Simulation summary

At the r²SCAN level, an O atom (bonded to 1 In, 1 Ga and 1 Zn; 3.59 Å from the defect) at interstitial H (charge -1; as H on metal; nearest metals In at 1.7 Å, In at 3.0 Å, Ga at 3.2 Å, In at 3.3 Å and Zn at 3.6 Å) in low-density amorphous structure of InGaZnO4 at 4.75 grams per cubic centimetre (remark: not checked against measurements; a learned potential made the glass; usually not the lowest form at this charge; without the cell's charged background, about 0.2 eV higher per unit of positive charge; with the core hole its sign may differ) shows an initial-state O 1s binding-energy shift (relative to its element's mean in the defect-free film) of -0.32 eV and an initial-state O 1s binding-energy shift (relative to the same atom without the defect) of -0.03 eV.

According to HSE06 ΔSCF on r2SCAN geometries, a pair made of an oxygen substitutional on sulfur and an oxygen substitutional on sulfur in 2H-MoS2 (2H polytype, at the measured lattice, charge 0, atom: S with 3 Mo at 2.39 to 2.41 Å, 5.5 Å from the defect) (remark: such values missed their lab check, which had only other elements) has a core-level S 2p binding-energy shift (relative to the perfect crystal) of 0.06 eV.

At the r2SCAN+rVV10 level, tetragonal (P42/nmc) Hf0.5Zr0.5O2 co-doped with La on 6.25% and Sc on 6.25% of the cation sites, with compensating vacancies on 3.12% of the O sites (fully relaxed Hf14Zr14La2Sc2O62 supercell, one special quasi-random structure) (remark: not checked against measurements) shows a theoretical band gap (counting any defect levels) of 4.4 eV.

At the r2SCAN+rVV10 level, initially bare a-Al2O3 with 9.9 HF adsorbed per nm² (lateral cell area of 1.11 nm²) (remark: a rebuilt layer, which a real surface needn't reach; from a provisional projection; one patch of a glass that a learned potential made; the slab may be too thin) shows a mean F-Al ICOHP (added F bonded to 1 Al) of -7.19 eV and a mean F-Al bond order ICOBI (added F bonded to 1 Al) of 0.57.

According to r2SCAN+rVV10, GaN (wurtzite), Y content 8.33% of cation sites ((0001) epitaxial film, +2% biaxial strain, alloy modeled by one Ga44Y4N48 SQS) has a mean Born effective charge of Ga (perpendicular to c) of 2.68 e, a mean Born effective charge of Ga (along c) of 2.78 e, a mean Born effective charge of Y (perpendicular to c) of 3.16 e, a mean Born effective charge of Y (along c) of 3.57 e, a mean Born effective charge of N (perpendicular to c) of -2.72 e and a mean Born effective charge of N (along c) of -2.85 e.

At the r2SCAN+rVV10 level, butanethiol adsorbed on W(110) with a (2×1) array of threefold-coordinated O adatoms at a coverage of 0.5 ML (lateral cell area: 1.13 nm²) shows a change in the cell's dipole moment on adsorption (positive if its positive end points outward) of 0.63 e Å, a change in work function on adsorption of -1.02 eV, a zero-point correction to the adsorption energy of 0.03 eV and a harmonic entropy of adsorption (250 °C, 1 bar) of -184 J/(mol K).

At the rev-vdW-DF2 level, the reaction star-C4* → CCC* + C* on Al-terminated γ-TiAl(110) (star-C4: three bare carbon atoms around a fourth) shows a C-C distance in the transition state (breaking bond) of 2.25 Å, a magnitude of the transition state's imaginary frequency (rigid slab) of 356 cm-1, a net Bader charge on the adsorbate in the transition state of -5.29 e and a zero-point correction to the forward barrier of -0.06 eV.

According to LAK on r2SCAN geometries, an O atom (bonded to 3 In and 1 Zn at 1.89 to 2.39 Å) in amorphous indium-zinc oxide (1:1 In:Zn) (defect-free, melt-quenched sample 4) (remark: such values missed their lab check; a learned potential made the glass) has a quadrupole coupling C_Q of ¹⁷O of 2.17 MHz.

According to r2SCAN+rVV10, polar Pca2₁ orthorhombic HfO2 ((011) film, -2% biaxial strain, homogeneous switching via the tetragonal phase) has a mean travel of the anions relative to the cations of 0.594 Å and an effective charge of an anion over its travel of -1.97 e.

At the HSE06 level, W2B [I4/mcm] (DFT-r2SCAN optimised crystal structure) (remark: the lattice has imaginary phonons at 295 K in one or more functionals) shows a ballistic conductance per area (across the (001) plane) of 0.898 ×10¹⁵ S/m², a ballistic conductance per area (across the (100) plane) of 0.763 ×10¹⁵ S/m², a ballistic conductance per area (across the (110) plane) of 0.822 ×10¹⁵ S/m², a ballistic conductance per area (across the (101) plane) of 0.857 ×10¹⁵ S/m² and a ballistic conductance per area (across the (111) plane) of 0.849 ×10¹⁵ S/m².

According to r2SCAN+rVV10 on rescaled rev-vdW-DF2 geometries, Si substituting for one Rh atom at a depth of 1.2 Å in Rh(110) (remark: the same calculation in rev-vdW-DF2 missed its lab check on pure metals) has a substitution energy (Si taken from solid Si, Rh returned to solid Rh) of -1.90 eV and a segregation energy (from the like site 5.2 Å deep, negative if this site is favored) of -0.45 eV.

At the TASK on r2SCAN geometries level, the coherent twin boundary on (111) in SiC [F-43m] (a rotation twin, under 3% tensile strain along the plane's normal, counting the work against that constant stress, repeated every 36 Å) (remark: not checked against measurements; a shift away from the gap comes only from the repetition; not converged with the faults' spacing) shows a theoretical band gap narrowing of -0.057 eV, a valence band edge relative to the perfect crystal's of 0.014 eV and a conduction band edge relative to the perfect crystal's of 0.071 eV.

At the r²SCAN level, the Σ17 (410)[001] STGB in CsCl-type RuAl (remark: a lower structure may exist) shows a radius of the largest interstitial hole, to the nearest nucleus of 2.15 Å.

According to HSE06//r2SCAN+rVV10, chlorinated rutile TiO2(110), with 2.6 terminal Cl and 2.6 bridging Cl per nm² (remark: this level lies at the slab's back; a thin slab's edges, which may be those of its other face) has a conduction band minimum relative to the vacuum level of -5.75 eV.

At the ωB97M-V//ωB97X-D3(BJ) level, gaseous SOF4 (name: thionyl tetrafluoride) shows a F 2p share of the extra electron's orbital in the relaxed anion of 53 %, a S 3s share of the extra electron's orbital in the relaxed anion of 22 %, a S 3p share of the extra electron's orbital in the relaxed anion of 19 % and a root-mean-square radius of the extra electron's orbital in the relaxed anion of 1.6 Å.

According to r2SCAN+rVV10, BCl3 on the bare p(2×2)-reconstructed Si(100) surface with buckled dimers (associative (non-dissociative) adsorption at 0.85 nm⁻²) (remark: this method missed its lab check; at best metastable, as a reacted form is lower in r2SCAN+rVV10) has an adsorption energy (negative if bound) of -1.10 eV.

At the rev-vdW-DF2 level, CCHCHCHCHC* → CCHCHCCHC* + H* on the Si-terminated C54-TiSi2(111) surface (remark: the surface itself rearranges; the barrier may be far too high, as the path may not begin at the reactant's lowest pose) shows a C-H distance in the transition state (breaking bond) of 1.54 Å, a magnitude of the transition state's imaginary frequency (rigid slab) of 974 cm-1, a net Bader charge on the adsorbate in the transition state of -3.97 e and a zero-point correction to the forward barrier of -0.15 eV.

According to LAK on r2SCAN geometries, an O atom (bonded to 3 In and 1 Ga; 3.06 Å from the defect) at interstitial H (charge -1; as H on metal; nearest metals In at 1.8 Å, Ga at 2.1 Å, In at 2.3 Å, Ga at 3.3 Å and In at 3.4 Å) in amorphous indium-gallium oxide (1:1 In:Ga) (remark: such values missed their lab check; a learned potential made the glass; usually not the lowest form at this charge; the sign means little, as η is near 1) has a quadrupole coupling C_Q of ¹⁷O of -1.59 MHz.

According to r2SCAN+rVV10, a rutile TiO2/GeO2 (101) superlattice (alternating 2 and 1 cation planes, zero stress, space group P21/c, ideal rutile axes) (remark: not checked against measurements) has a lattice constant a of 4.519 Å, a lattice constant b of 4.516 Å, a lattice constant c of 2.944 Å, a volume per formula unit of 30.04 Å³ and a largest deviation of a cell angle from 90° of 0.1 degrees.

According to r2SCAN with spin–orbit coupling + Boltzmann transport with a constant mean free path, W2OsB2 [Pnnm] (DFT-r2SCAN optimised structure, c0 < a0 < b0) (remark: the same calculation in r2SCAN missed its lab check; the mean Hall coefficient's sign depends on the scattering that is assumed) has an ordinary weak-field Hall coefficient at 295 K (negative if electron-like) (field along a) of -0.229 ×10⁻¹⁰ m³/C, an ordinary weak-field Hall coefficient at 295 K (negative if electron-like) (field along b) of 0.887 ×10⁻¹⁰ m³/C, an ordinary weak-field Hall coefficient at 295 K (negative if electron-like) (field along c) of 0.728 ×10⁻¹⁰ m³/C and an ordinary weak-field Hall coefficient at 295 K (negative if electron-like) (averaged over directions) of 0.462 ×10⁻¹⁰ m³/C.

At the r²SCAN level, Al impurity at the Sigma 3 (111) symmetric tilt boundary about [1-10] in bcc Mo (area per solute atom of 0.69 nm²) (remark: only its sign was checked against measurements) shows a Rice-Wang change in the work of separation per solute atom (negative if embrittling) (solute at its most stable site on either fracture surface) of -0.47 eV and a change in the work of separation per area (solute at its most stable site on either fracture surface) of -0.11 J/m².

According to r²SCAN, P substituting for Co at the Σ9 (221)[1-10] symmetric tilt grain boundary in fluorite CoSi2 (replacing the most tightly squeezed cobalt atom, one solute atom for every 1.27 nm²) (remark: not checked against measurements) has a segregation energy from a substitutional site in bulk CoSi2 (negative if bound) of 0.49 eV.

At the HSE06 on r2SCAN geometries level, an O atom (neighbours Zn at 1.94 Å (which has 4 O), In at 2.05 Å (5 O), In at 2.12 Å (6 O); 3.88 Å from the defect) at an O vacancy holding one H (charge -1; as H on metal; the missing O was bonded to 4 In; nearest metals In at 2.2 Å, In at 2.2 Å, In at 2.2 Å, In at 2.3 Å and In at 3.6 Å) in In-Ga-Zn oxide (amorphous, 10:1:1 metal atomic ratio) (remark: such values missed their lab check; a learned potential made the glass; it may ionize in a larger cell; metals trap two of the electrons, and in HSE06 such forms are almost never as stable as charge +1; the sign means little, as η is near 1) shows a quadrupole coupling C_Q of ¹⁷O of -2.36 MHz and a field-gradient asymmetry η of 0.91.

According to LC-ωPBE-D3(BJ)/SMD//B3LYP-D4, the aqueous cleavage of the Si-Si bond of SiH2(OH)-Si(SiH3)(GeH3)2 (a cluster model of SiGe) by water (3 further explicit waters, in pure water, direct path with no adduct) (remark: this method missed its lab check; the change with temperature is unreliable) has a log10 of the Eyring rate per bond in s⁻¹ (80 °C, in pure water) of -2.6 and a log10 of the Eyring rate per bond in s⁻¹ (160 °C, in pure water) of -1.5.

According to harmonic transition-state theory on rev-vdW-DF2, the reaction CH3CHCH* → CH3CCH* + H* on Cu(111) (remark: this method missed its lab check on barriers) has a log10 of the forward rate constant in s⁻¹ (200 °C) of 5.0, a log10 of the forward rate constant in s⁻¹ (300 °C) of 6.4, a log10 of the forward rate constant in s⁻¹ (400 °C) of 7.3 and a log10 of the backward rate constant in s⁻¹ (300 °C, per site at unit coverages) of 6.5.

According to HSE06, antisite gallium on the arsenic sublattice in zinc blende GaAs (charge -1, spin 1/2, about C3v symmetry, nucleus: Ga with 4 Ga at 2.38 to 2.55 Å, part of the defect and with the most spin) (remark: the isotropic part lacks core polarization) has an isotropic ⁶⁹Ga hyperfine coupling a of -64.3 MHz and an axial ⁶⁹Ga hyperfine coupling b (A∥ = a + 2b) of 70.3 MHz.

According to r2SCAN+rVV10, initially clean TiN(100) after adsorption of 2.8 O atoms per nm² (lateral cell area of 0.71 nm²) (remark: a rebuilt layer, which a real surface needn't reach; from a provisional projection) has a mean O-Ti ICOHP (added O bonded to 1 Ti) of -11.06 eV and a mean O-Ti bond order ICOBI (added O bonded to 1 Ti) of 2.08.

According to harmonic transition-state theory on rev-vdW-DF2, the formation of CH3CH(CH3)O* and H* from CH3CH(CH3)OH* on the Ru(0001) slab with EtCp preadsorbed at a surface density of 1.9 nm⁻² (simulation cell of 1.59 nm² in the surface plane) (remark: this method missed its lab check on clean surfaces' barriers; any barrier to entering the layer is left out; may be too fast, as any rise to the separated fragments isn't counted) has a log10 of the reaction probability per collision from the gas (300 °C, if the layer doesn't block it) of -0.3.

According to rev-vdW-DF2, the band of the Si-O stretch of O bonded to Hf and Si (mixed with the Hf-O stretch of O bonded to Hf and Si; one mode per cell) at the reacting site before the step Hf-O-H* + ZrCl4 → Hf-O-ZrCl3* + HCl (earlier: HfCl4 binds at O-H and loses Cl as HCl, then H2O replaces the grafted group's Cl with OH, releasing HCl (three times)) on α-cristobalite SiO2(101) with 4.9 single silanols per nm² (1.6 nm² cell) has a mean length of the stretching bonds of 1.621 Å.

According to r2SCAN-D4//ωB97X-D3(BJ), gaseous Ir(MeCp)(C2H4) (name: (ethylene)(methylcyclopentadienyl)iridium) (remark: not checked against measurements) has a vertical ionization energy of 6.87 eV, an adiabatic ionization energy of 6.64 eV, a vertical electron affinity of 0.53 eV, an adiabatic electron affinity of 0.84 eV and an anion vertical detachment energy of 1.05 eV.

According to LAK on r2SCAN geometries, an H atom (neighbours Zn at 1.70 Å (which has 3 O), In at 2.03 Å (5 O); nearest O at 2.49 and 2.59 Å; H at 1.84 Å) at an O vacancy holding two H (charge +1; as two H on metals; the missing O was bonded to 2 In and 2 Zn; nearest metals Zn at 1.8 Å, Zn at 2.4 Å, In at 2.5 Å, In at 2.6 Å and Zn at 2.7 Å) in amorphous indium-zinc oxide (1:3 In:Zn) (remark: a learned potential made the glass; the structure isn't a minimum in HSE06; this form is never the stable one in HSE06) has a net s spin on the atom (in its PAW sphere) of 0.130 electrons.

At the scalar-relativistic r2SCAN level, an isolated pair of neutral K and Ta atoms (lowest electronic state found, positive if the Ta end is positive) shows a dipole moment (0.7 Å apart) of -1.32 D, a dipole moment (0.8 Å apart) of 0.14 D, a dipole moment (0.9 Å apart) of 0.84 D, a dipole moment (1 Å apart) of -0.86 D, a dipole moment (1.1 Å apart) of -0.14 D and a dipole moment (1.2 Å apart) of 0.08 D.